First-principles data

## tetragonal ordered W0.5Mo0.5Si2 in P4/nmm
PBEsol results
V/N: 13.3 A^3/atom

## tetragonal Ga2AgLiS4 in I-42m, (001) in-plane biaxial strain of -1.2%
LDA results
V/N: 19.5 A^3/atom